{"formula": "the gas-phase dissociative ionization e⁻ + P(NH2)(OtBu)2 → P(NH2)(OtBu) + OtBu⁺ (rearranged) + 2 e⁻", "xc": "PBE0-D3(BJ)//ωB97X-D3(BJ)", "remark": "not checked against measurements", "thermodynamic energy threshold E_thr at 0 K [eV]": 9.57}
{"formula": "gas-phase dissociative electron attachment e⁻ + V(O)Et3 → V(O)Et2 + C2H5⁻", "xc": "ωB97M-V//ωB97X-D3(BJ)", "remark": "not checked against measurements", "thermodynamic energy threshold E_thr at 0 K [eV]": 2.17}
{"formula": "gas-phase dissociative electron attachment e⁻ + Pd(OH)(dmap) → Pd(OH) + dmap⁻", "case": "dmap: 1-dimethylamino-2-propoxo", "xc": "ωB97M-V//ωB97X-D3(BJ)", "remark": "not checked against measurements", "thermodynamic energy threshold E_thr at 0 K [eV]": 1.17}
{"formula": "gas-phase dissociative electron attachment e⁻ + MgCp(iPr) → Mg(iPr)⁻ + Cp", "xc": "B2GP-PLYP-D3(BJ)//ωB97X-D3(BJ)", "remark": "not checked against measurements", "thermodynamic energy threshold E_thr at 0 K [eV]": 2.76}
{"formula": "gas-phase dissociative electron attachment e⁻ + CrO2(OiPr)2 → CrO(OiPr)2⁻ + O", "xc": "r²SCAN-D4//ωB97X-D3(BJ)", "remark": "not checked against measurements; the double hybrid and the other functionals disagree", "thermodynamic energy threshold E_thr at 0 K [eV]": 3.99}
{"formula": "Ru(CO)₂(NH₃)⁺ + CO + 2e⁻ channel in electron ionization of gas-phase Ru(CO)₃(NH₃)", "xc": "CCSD(T)//ωB97X-D3(BJ)", "remark": "not checked against measurements; a large triples correction", "thermodynamic energy threshold E_thr at 0 K [eV]": 8.40}
{"formula": "gas-phase dissociative electron attachment e⁻ + Si(iBu)Cl3 → Si(iBu)Cl2 + Cl⁻", "xc": "CCSD(T)//ωB97X-D3(BJ)", "remark": "not checked against measurements", "thermodynamic energy threshold E_thr at 0 K [eV]": 1.25}
{"formula": "the gas-phase dissociative ionization e⁻ + SbH(iPr)2 → Sb(iPr)2⁺ + H + 2 e⁻", "xc": "PBE0-D3(BJ)//ωB97X-D3(BJ)", "remark": "not checked against measurements", "thermodynamic energy threshold E_thr at 0 K [eV]": 9.77}
{"formula": "the gas-phase dissociative ionization e⁻ + Hf(NMe2)3(O2CH) → Hf(NMe2)3⁺ + O2CH + 2 e⁻", "xc": "PBE0-D3(BJ)//ωB97X-D3(BJ)", "remark": "not checked against measurements", "thermodynamic energy threshold E_thr at 0 K [eV]": 10.92}
{"formula": "gas-phase ion-pair formation e⁻ + V(NMe2)2 → V(NMe2)⁻ + NMe2⁺ (rearranged) + e⁻", "xc": "PBE0-D3(BJ)//ωB97X-D3(BJ)", "remark": "not checked against measurements", "thermodynamic energy threshold E_thr at 0 K [eV]": 8.52}
{"formula": "gas-phase dissociative ionization e⁻ + Mg(SiMe3)Cl → Mg(SiMe3) + Cl⁺ + 2 e⁻", "xc": "CCSD(T)//ωB97X-D3(BJ)", "remark": "not checked against measurements", "thermodynamic energy threshold E_thr at 0 K [eV]": 17.81}
{"formula": "gas-phase dissociative ionization e⁻ + SbMe2(NHtBu) → SbMe2 + NHtBu⁺ (rearranged) + 2 e⁻", "xc": "PBE0-D3(BJ)//ωB97X-D3(BJ)", "remark": "not checked against measurements", "thermodynamic energy threshold E_thr at 0 K [eV]": 7.39}
{"formula": "the gas-phase dissociative ionization e⁻ + Cu(hfac)2 → Cu(hfac)⁺ + hfac + 2 e⁻", "case": "hfac: hexafluoroacetylacetonato", "xc": "r²SCAN-D4//ωB97X-D3(BJ)", "remark": "not checked against measurements", "thermodynamic energy threshold E_thr at 0 K [eV]": 12.02}
{"formula": "gas-phase ion-pair formation e⁻ + Ru(NMe2)3 → Ru(NMe2)2⁻ + NMe2⁺ (rearranged) + e⁻", "xc": "ωB97M-V//ωB97X-D3(BJ)", "remark": "not checked against measurements; far from the other functionals; a ground state's spin is unsure", "thermodynamic energy threshold E_thr at 0 K [eV]": 7.73}
{"formula": "gas-phase dissociative ionization e⁻ + Zr(SiMe3)(OMe)3 → Zr(SiMe3)(OMe)2⁺ (rearranged) + OCH3 + 2 e⁻", "xc": "r²SCAN-D4//ωB97X-D3(BJ)", "remark": "not checked against measurements", "thermodynamic energy threshold E_thr at 0 K [eV]": 10.24}
{"formula": "gas-phase dissociative ionization e⁻ + SiF3(OSiMe3) → SiF2(OSiMe3)⁺ (rearranged) + F + 2 e⁻", "xc": "CCSD(T)//ωB97X-D3(BJ)", "remark": "not checked against measurements", "thermodynamic energy threshold E_thr at 0 K [eV]": 13.09}